Crystal	Case	Method	Remark	a_iso(²⁷Al) [MHz]	b(²⁷Al) = (A_∥ − A_iso)/2 [MHz]
sapphire (Al2O3)	magnesium dopant on an aluminum site next to a vacancy on the oxygen sublattice (Mg_Al–V_O), charge 0, spin 1/2, about C1 symmetry, nucleus: Al with 5 O at 1.79 to 1.98 Å, 3.72 Å from the atom with the most spin	DD-PBE0 on HSE06 geometries	the isotropic part lacks core polarization	32.5	5.87
2H-AlN	nitrogen self-interstitial (N_i), charge +2, spin 1/2, about C1 symmetry, nucleus: Al with 4 N at 1.83 to 1.95 Å, 2.75 Å from the atom with the most spin	DD-PBE0 on HSE06 geometries	the isotropic part lacks core polarization	48.9	8.50